Calculated properties

With DFT (r2SCAN), we obtain for C3MoV2 in P6_3/mmc, no. 194 an incompressibility of 332 GPa.
With DFT (r2SCAN), we obtain for TcSi2 in I4/mmm a net spin moment of 0.00 μB per atom.
With DFT (r2SCAN), we obtain for Tb2Ru2O7 in Fd-3m an atomic volume of 12.0 Å^3/atom.
Calculations on Ca3NbO5 in P-1 with DFT (r2SCAN) yield a theoretical density of 3.89 g/cm³, a decomposition energy ΔEd (compound minus competing phases) of 134 meV atom⁻¹ and an E_coh per atom of 6.03 eV atom⁻¹.